Simulation summary

crystal; symmetry; case; method; result
Cu4Bi2O; P21; -; r2SCAN+rVV10; enthalpy of formation -0.23 eV atom⁻¹
TaBeB; P-6m2; plane: (0 1 0), along: 1 0 0; r2SCAN; "τ_ideal 44.7 GPa; shear strain at maximum shear stress 25 %"